1. YCuBC (100) surface (P4/nmm, no. 129), 8.9 Å thick layer: DFT-HSE06 density of states within about 0.2 eV of the Fermi level 0.261 states/eV per atom
2. Y3Sc7 (100) surface (C2/m, no. 12), 8.3 Å thick layer: DFT (LDA) density of states within about 0.2 eV of the Fermi level 2.188 states/eV per atom
3. LaRu2B2 (Fddd), (010) surface, 4.5 Å film: DFT-HSE06 density of states within about 0.2 eV of the Fermi level 0.449 states/eV per atom
4. YPt5Al2 (100) surface (I4/mmm, no. 139), 4.1 Å thick layer: optB88-vdW (remark: doubtful) density of states within about 0.2 eV of the Fermi level 0.502 states/eV per atom